- isolated Co adatom on Al(111) with 25% Ru in the top layer: transition-state theory on r²SCAN+rVV10 (remark: not checked against measurements; a lower site may have been missed; the adatom is metastable, as it's lower once it enters or rearranges the surface; functionals disagree on its spin; the added element's arrangement is assumed; the prefactor is assumed, and may be tenfold off; only a scale, as the barrier is under 3 kT) atomic exchange rate per path, adatom with surface atom, at 100 °C 5.7e+11 s⁻¹, atomic exchange rate per path, adatom with surface atom, at 250 °C 1.7e+12 s⁻¹, atomic exchange rate per path, adatom with surface atom, at 400 °C 3.3e+12 s⁻¹
- low-cristobalite SiO2(101) (single-silanol coverage: 4.9 nm⁻²), band of the bend of OH bonded to Ga and Hf (mixed with the Hf-O stretch of O bonded to Ga and Hf; Hf-O stretch of OH bonded to Hf; one mode per cell) at the reacting site after the step Hf-O-H* + GaMe3 → Hf-O-GaMe2* + CH4 (earlier: HfCl4 binds at O-H and loses Cl as HCl, then H2O replaces the grafted group's Cl with OH, releasing HCl (three times)), in-plane cell area of 1.6 nm²: r²SCAN+rVV10 (remark: not checked against measurements; the product may have lower forms) per-cell infrared absorption intensity for light polarized normal to the surface 3.8 km/mol
- surface reaction Zr(CH3)F3* + H* → ZrF3* + CH4* on D0₂₃-structured ZrAl3(110) terminated by Al: optB88-vdW//rev-vdW-DF2 (remark: this method puts whole depositions too far uphill) reaction energy with each species adsorbed separately 0.46 eV
- hydroxylated monoclinic HfO2(-111) surface (2.3 terminal OH/nm², 2.3 bridging OH/nm²), C atom (bonded to 3 H and C; one of 6 alike) of intact adsorbed W(NtBu)2(NMe2)2, coverage 0.57 × 10¹⁴ cm⁻²: HSE06 ΔSCF on r²SCAN+rVV10 geometries (remark: not checked against measurements; at best metastable, as a reacted form is lower) core-level C 1s binding-energy shift (relative to C bonded to 3 H and C in gaseous W(NtBu)2(NMe2)2) 0.11 eV
- reaction Ti(N(CH3)2)3(Cp)* → Ti(cyclo[CCHCHCHCH])(N(CH3)2)3* + H* on Si-terminated C54-TiSi2(111) precovered with 4.4 I per nm², in-plane cell area 1.82 nm²: RPBE//rev-vdW-DF2 (remark: the layer rearranges into a higher form than its reference, and a lower one may exist; the clean surface was searched harder than the layer; it binds differently on the clean surface) TS energy shift, covered minus clean surface, gas-referenced 1.78 eV
- a single Co adatom on Cu(111) with Ir in a quarter of its top layer: transition-state theory on PBEsol with r²SCAN+rVV10's prefactor (remark: not checked against measurements; the added element's arrangement is assumed) hopping rate per path in the easiest direction at 25 °C 5.7 s⁻¹, hopping rate per path in the easiest direction at 100 °C 1300 s⁻¹, hopping rate per path in the easiest direction at 250 °C 600000 s⁻¹, hopping rate per path in the easiest direction at 400 °C 1.8e+07 s⁻¹
- amorphous Ga-Zn oxide (Ga:Zn = 1:2), Zn atom (bonded to 4 O; 3.32 Å from the defect) at an O vacancy (charge +2; the missing O was bonded to 1 Ga and 3 Zn; nearest metals Ga at 2.1 Å, Zn at 2.4 Å, Zn at 2.4 Å, Zn at 2.6 Å and Zn at 3.3 Å): HSE06 on r²SCAN geometries (remark: such values missed their lab check; a learned potential made the glass; includes a lasting rearrangement of the glass) nuclear quadrupole coupling constant C_Q of ⁶⁷Zn -23.4 MHz
- Si₂Ge≡Si• defect at a HfO2/SiO2 dielectric on Si0.75Ge0.25(001) pseudomorphic to Si, 0.4 Å into the Si0.75Ge0.25 from interface 1, the upper (001) face of Si0.75Ge0.25 against SiO2, total charge 0, reaction: Si-H + H2O → Si-OH + H2: HISS (remark: one path at one site in one model; not checked against measurements) E_TS − [E(neutral passivated site) + E(H2O, gas)] 1.66 eV
- amorphous In-Ga-O with In:Ga = 1:5, O atom (of a hydroxyl; neighbours Ga at 1.82 Å (which has 4 O), Ga at 2.05 Å (6 O); H at 0.980 Å; 0.98 Å from the defect) at interstitial H (charge -1; as a hydroxyl; nearest metals Ga at 2.3 Å, Ga at 2.6 Å, In at 2.7 Å, Ga at 2.8 Å and Ga at 3.1 Å): r²SCAN ΔSCF (remark: a learned potential made the glass; metals trap two of the electrons, and in HSE06 such forms are almost never as stable as charge +1; without the cell's charged background, about 0.2 eV higher per unit of positive charge) O 1s chemical shift in binding energy, referenced to the average of all O sites in the defect-free film 1.67 eV
- polar Pca2₁ orthorhombic Hf0.5Zr0.5O2, ε_xx = ε_yy = +1% referred to the polar phase's (011) plane, this phase's own lowest-energy orientation, one SQS realization, Hf16Zr16O64: r²SCAN+rVV10 cell volume divided by the number of cation sites 33.90 Å3, average in-plane stress (positive = tensile, negative = compressive) 3.7 GPa
- wet-etch reaction in which aqueous OH⁻ breaks the Si-Si bond of silicon modeled as a SiH2(SiH3)-SiH3 cluster, with 4 extra explicit water molecules and 1 M etchant, via an associative route: ωB97M-V/SMD//B3LYP-D4 (remark: this method missed its lab check) maximum Gibbs energy rise from the reactants or any minimum to a later transition state at 25 °C 48.1 kJ mol⁻¹, log10 of the Eyring rate constant per bond (s⁻¹) at 25 °C and 1 M etchant 4.4, log_10 of the per-bond second-order Eyring rate constant (M⁻¹ s⁻¹) at 25 °C in the dilute limit 4.4
- 3C-SiC [F-43m], Mo on Si's site, net spin 1 μB at charge +1 and 2 μB at charge 0: r²SCAN (remark: from an extrapolated curve; such barriers missed their lab check, and real ones can be far lower) ΔE_b for hole capture, q = 0 (classical, from potential energy curves along the configuration coordinate) 0.35 eV
- O vacancy with 2 neighboring O replaced by 2 N, near the a-SiO2/a-InGaZnO4 interface, z = 0.7 Å into amorphous InGaZnO4, with z = 0 at interface 2: HSE (remark: one site in one model; its depth differs with its charge) net spin moment, q = +1 1 Bohr magnetons, largest atomic Hirshfeld spin population, on N, charge state +1 0.79 Bohr magnetons
- Gd,Si-codoped polar orthorhombic (Pca2_1) HfO2 with Gd on 12.5% and Si on 6.25% of the cation sites and compensating vacancies on 3.12% of the O sites, zero pressure, single Hf26Gd4Si2O62 SQS realization, uniform (no nucleation or domain walls) switching via Pbcm with through-plane O displacement past the cations: HSE06 on r²SCAN+rVV10 geometries (remark: the polar phase is strongly distorted; 4f levels left out) calculated energy gap (at the transition state) 5.15 eV
- splitting of surface-bound TiI4 into adsorbed TiI3 and one iodine adatom on the aluminum-terminated (110) face of Al3Ti precovered with 17.9 titanium atoms per square nanometer, in-plane cell area 1.4 nm²: RPBE//rev-vdW-DF2 (remark: the program warned about an electronic state; it may split as it lands) energy barrier for the surface reaction from the adsorbed initial state 0.03 eV
- β-silicon nitride [P6_3/m], Hf substitutional on Si paired with a P substitutional on Si, charge -3, atom: Hf with 6 N at 1.94 to 2.85 Å, part of the defect: HSE06 ΔSCF on r²SCAN geometries (remark: such values missed their lab check, which had only other elements; the frozen core may make Hf's shifts 10 to 20% too large) Hf 4f core-level binding energy shift relative to substitutional Hf on the Si site in charge state 0 -1.79 eV